Computed values

CsTiO6I [P312], (11-20) surface, 10.4 Å film
functional: DFT (r2SCAN)
surface energy: 0.58 J/m^2

SrCaAg2 [#123], (1 1 0) slab, 10.6 Å thick film
functional: DFT (PBEsol)
surface energy: 0.60 J/m^2

VMoAs4 [Cm], (010) surface, 9.8 Å film
functional: DFT (LDA)
remark: doubtful: it includes the strain energy of another functional's geometry
surface energy: 1.76 J/m^2

Ni3InAl2 [#123], (1 1 0) slab, 6.2 Å thick film
functional: DFT (LDA)
remark: doubtful: it includes the strain energy of another functional's geometry
surface energy: 1.70 J/m^2

ZrCuGa [#216], (1 1 0) slab, 6.3 Å thick film
functional: r2SCAN+rVV10
surface energy: 2.28 J/m^2

SrGaSb [#62], (1 0 0) slab, 12.1 Å thick film
functional: hybrid DFT (HSE06)
remark: doubtful: it includes the strain energy of another functional's geometry
surface energy: 0.79 J/m^2

Hf2TaMoSi2 [#26], (1 1 0) slab, 9.7 Å thick film
functional: r2SCAN+D3(BJ)-ATM+SOC
remark: doubtful: it includes the strain energy of another functional's geometry
surface energy: 3.22 J/m^2

Ni7In3 [#12], (0 1 0) slab, 7.6 Å thick film
functional: DFT (r2SCAN)
surface energy: 1.69 J/m^2

TiAuZn2 [Fm-3m], (110) surface, 4.4 Å film
functional: DFT (r2SCAN)
surface energy: 1.16 J/m^2

Sr2IrCuO6 [#87], (1 0 0) slab, 8.0 Å thick film
functional: DFT (r2SCAN)
remark: not the ground state
surface energy: 1.23 J/m^2

Co4NiCu2 [#166], (11-20) slab, 3.7 Å thick film
functional: EAM (force field)
surface energy: 2.11 J/m^2

YScPd2 [Fm-3m], (110) surface, 9.5 Å film
functional: hybrid DFT (HSE06)
remark: doubtful: it includes the strain energy of another functional's geometry
surface energy: 1.05 J/m^2

L12 FePd3 [Pm-3m], (311) surface, 5.8 Å film
functional: DFT (r2SCAN)
surface energy: 1.86 J/m^2

BaNiCu2 [#160], (11-20) slab, 6.3 Å thick film
functional: DFT (PBEsol)
surface energy: 1.05 J/m^2

Mo2Co3Si4 [#44], (0 1 0) slab, 11.6 Å thick film
functional: DFT (PBEsol)
surface energy: 2.55 J/m^2

AgZn4 [#12], (0 0 1) slab, 5.5 Å thick film
functional: DFT (PBEsol)
surface energy: 1.13 J/m^2

AgBi2S3F [P21/m], (010) surface, 7.9 Å film
functional: DFT (r2SCAN)
surface energy: 0.34 J/m^2

Ge4C [#12], (1 1 0) slab, 14.4 Å thick film
functional: AM05
remark: doubtful: it includes the strain energy of another functional's geometry
surface energy: 0.89 J/m^2

KAg2SbSe4 [#121], (1 0 0) slab, 7.0 Å thick film
functional: DFT (r2SCAN)
remark: doubtful: the cells may differ in a second way, such as a distortion that only some of them made, so their differences needn't come from the stated change
surface energy: 0.15 J/m^2

Ga4AlSb5 [#119], (1 0 0) slab, 6.5 Å thick film
functional: hybrid DFT (HSE06)
surface energy: 0.58 J/m^2

Ba4Sr3Ca2 [C2/m], (110) surface, 12.5 Å film
functional: PET-MAD-S 1.6 (machine-learned potential)
surface energy: 0.40 J/m^2

MnCoPtGa [#216], (1 1 0) slab, 6.3 Å thick film
functional: DFT (LDA)
remark: doubtful: it includes the strain energy of another functional's geometry
surface energy: 2.28 J/m^2

CrIr2 [#189], (10-10) slab, 12.4 Å thick film
functional: BLYP
remark: doubtful: it includes the strain energy of another functional's geometry
surface energy: 1.98 J/m^2

Ti2Cr [#139], (1 0 1) slab, 14.5 Å thick film
functional: hybrid DFT (HSE06)
remark: doubtful: it includes the strain energy of another functional's geometry
surface energy: 2.52 J/m^2